Compound  Symmetry  Case  Method  Remark  Result
Mg4ZnSeTe4  I-4m2  -  DFT-PBEsol  -  calculated lowest direct bandgap 1.766 eV
ordered W0.5Mo0.5O3  -  free-standing 2D crystal, strained +1% along both in-plane axes  DFT (LDA)  doubtful  CBM depth below vacuum 7.68 eV
W2Mo2S2Te5Se  Cm  -  rev-vdW-DF2  -  electron effective mass 0.62 mₑ
orthorhombic WAlO4  #65  +0.75% (001) biaxial strain  SCAN  -  calculated E_gap 0.00 eV
ZrTaMo2S8  Pmm2  +1% biaxial strain in the (010) plane  r2SCAN+rVV10  -  V/N 19.8 Å³/atom
tetragonal ordered HfIrCoIn0.5Ga0.5  #115  -2% (001) biaxial strain  DFT-PBEsol  -  electronic density of states near the Fermi level (within about 0.2 eV) 0.648 states/eV per atom; strain energy per atom 13.19 meV atom⁻¹; mean in-plane normal stress in the tension-positive convention -6.498 GPa
cubic RbVN2  #227  -  hybrid DFT (HSE06)  -  polycrystalline Poisson's ratio ν (Hill average) 0.335; polycrystalline longitudinal elastic wave velocity v_l 6.726 km/s; v_t (polycrystal) 3.350 km/s; elastic-constant Debye temperature T_D 432.7 K
cubic ScCu5  #216  -  DFT-PBEsol  -  V/N 13.0 Å³/atom
rhombohedral Nb6V  #148  +1.5% (0001) biaxial strain  GFN1-xTB (tight binding)  -  strain energy per atom 6.704 meV atom⁻¹; mean in-plane normal stress in the tension-positive convention 3.107 GPa
trigonal Cr4Cd2CAs  #164  -  TM  not the ground state; doubtful: it includes the strain energy of another functional's geometry  heat of formation 0.26 eV atom⁻¹
tetragonal Co2HfSi2  #139  +1% [110] uniaxial strain  r2SCAN+rVV10  -  electronic density of states near the Fermi level (within about 0.2 eV) 0.460 states/eV per atom
C2N2S2Se  Pnma  +1.2% biaxial strain in the (001) plane  HISS  -  calculated lowest direct bandgap 3.977 eV; reciprocal of the direction-averaged inverse hole effective mass 2.088 mₑ